Computed values

SevenNet-l3i5 (machine-learned potential) run on NaAgIn2Se3Te in P1 (remark: doubtful: the cell and its end members may not have kept one structure) finished: energy of mixing ΔE_mix (reference states: Ag₂In₂Se₃Te and Na₂In₂Se₃Te, both in space group C2) = 9.086 meV per atom